{"compound": "Ge(111):H with one H bonded to each outermost Ge", "system": "reaction Ge-H* + AlMe3 → Ge-AlMe2* + CH4 (ligand exchange on a hydrogen-ended surface), 1.25 nm² cell", "method": "ωB97M-V//r²SCAN+rVV10", "remark": "not checked against measurements", "adsorption energy before reaction (negative if bound) [eV]": -0.47, "overall reaction energy, from separated reactants to separated products [eV]": -0.87, "reaction energy excluding product desorption (separated reactants to adsorbed products) [eV]": -1.08, "E_des of the gaseous product [eV]": 0.21}
{"compound": "amorphous SiO2 (4.1 OH/nm²)", "system": "etch step (*O)SiF3 + HF(g) → *OH + SiF4(g) (HF breaking the last Si-O back bond; once the site has reacted with 2 HF), at a site where one Si atom starts bonded to F at 1.56, F at 1.57, F at 1.57, O at 1.60 Å, 1.45 nm² cell", "method": "ωB97M-V//r²SCAN+rVV10 with a CCSD(T) cluster correction", "remark": "not checked against measurements; one patch of a glass that a learned potential made; one site of one small amorphous model; the surface is metastable, as it has a lower form", "adsorption energy before reaction (negative if bound) [eV]": -0.56}
{"compound": "Si(110), with one H on each top Si atom", "system": "etch step (*Si)(*SiH)2Si• + CH3Cl(g) → (*Si)(*SiH)2SiCl + CH3(g) (the dangling bond taking Cl from CH3Cl), 1.25 nm² cell", "method": "HSE06-D3(BJ)//r²SCAN+rVV10 with a CCSD(T) cluster correction", "remark": "not checked against measurements", "reactant adsorption energy (negative if bound) [eV]": -0.21, "energy of the separated products relative to the separated reactants [eV]": -0.55, "final-state energy relative to the separated reactants (products still adsorbed) [eV]": -0.66, "desorption energy of the gas-phase product [eV]": 0.11}